Calculated properties

ordered Si0.5Ge2.5N4 (#6), Sb on the Ge site (site 3 of 5), substituted fraction x = 1/10
functional: PET-OMat-S+D3(BJ) (machine-learned potential)
ΔE_sub: 3.09 eV

Cs2SiF6 (#225), Sb on the Si site, substituted fraction x = 1/4
functional: PBE+D3
remark: doubtful: it includes the strain energy of another functional's geometry
ΔE_sub: 5.70 eV

Ti5C2N3 (C2/m), V substituting for Ti (next to 4 C and 2 N), 1 in 15
functional: GGA-PBE
ΔE_sub: 1.05 eV

InB2AlP4 (#38), Sn on the Al site (site 1 of 2), substituted fraction x = 1/4
functional: GGA-PBE
remark: doubtful: it includes the strain energy of another functional's geometry
ΔE_sub: 2.18 eV

ordered Sn0.125Ge0.875 (#38), Sb on the Sn site, substituted fraction x = 1/4
functional: MACE-MPA-0 (machine-learned potential)
ΔE_sub: 0.28 eV

WHf3Se8 (Pmm2), Br substituting for Se (site 2 of 4), 1 in 16
functional: r²SCAN+D3(BJ)
ΔE_sub: -0.57 eV

K3Mo2O7I (#194), W on the Mo site, substituted fraction x = 1/4
functional: WC
remark: doubtful: it includes the strain energy of another functional's geometry
ΔE_sub: -0.53 eV

Hf2TiMoSi4 (#6), Al on the Si site (site 4 of 4), substituted fraction x = 1/16
functional: SevenNet-l3i5 (machine-learned potential)
ΔE_sub: 0.83 eV

alpha-BiB3O6, Sn on the B site (3-fold site), substituted fraction x = 1/12
functional: SevenNet-0 (machine-learned potential)
ΔE_sub: 3.90 eV

CdCuGe (#46), Bi on the Ge site, substituted fraction x = 1/8
functional: PBEsol+D3(BJ)
remark: doubtful: it includes the strain energy of another functional's geometry
ΔE_sub: 0.24 eV

WMoS2Se2 (#187), Ta on the W site, substituted fraction x = 1/4
functional: PET-OMat-S+D3(BJ) (machine-learned potential)
ΔE_sub: -0.62 eV

LaAgO2 (R-3m), Ba substituting for La, 1 in 7
functional: PET-OMat-S (machine-learned potential)
ΔE_sub: 3.41 eV

tetragonal spinel NiCr2O4, Cu on the Ni site, substituted fraction x = 1/4
functional: DFT-LDA
remark: doubtful: it includes the strain energy of another functional's geometry
ΔE_sub: -0.21 eV

Li2PbGeSe4 (I-4), Sn substituting for Pb, 1 in 4
functional: PBE+D3(BJ)
remark: doubtful: it includes the strain energy of another functional's geometry
ΔE_sub: 0.32 eV

Ti2HfCN2 (P3m1), Zr substituting for Hf, 1 in 4
functional: vdW-DF2
remark: doubtful: it includes the strain energy of another functional's geometry
ΔE_sub: 0.10 eV